Simulation summary

We ran DFT-PBEsol on CrMoPd8 (P4/m) (on the lattice of CrMoNi8) and found that its density of electronic states g(E) within roughly 0.2 eV on either side of the Fermi level is 0.657 states/eV per atom. We ran hybrid DFT (HSE06) on hexagonal Ti₄PN₂S (P-6m2) and found that its density of electronic states g(E) within roughly 0.2 eV on either side of the Fermi level is 0.293 states/eV per atom. We ran OFR2 on trigonal Cu₂Ni (P-3m1) (+1.5% axial strain in the [11-20] direction) and found that its density of electronic states g(E) within roughly 0.2 eV on either side of the Fermi level is 0.592 states/eV per atom, its mean Fermi speed is 4.777 10⁵ m/s, its elastic strain energy is 1.621 meV atom⁻¹ and its tension-positive uniaxial stress is 2.983 GPa. When tetragonal GaAgPtPd (I4/mmm) (-2% biaxial strain parallel to (001)) is calculated with DFT (r2SCAN), the density of electronic states g(E) within roughly 0.2 eV on either side of the Fermi level is 0.234 states/eV per atom, the elastic strain energy is 6.524 meV atom⁻¹ and the avg. in-plane stress (+ = tension) is -3.346 GPa.